DFT results

AlAs2K2Na (space group No. 72); HSE06; theoretical energy gap: 1.85 eV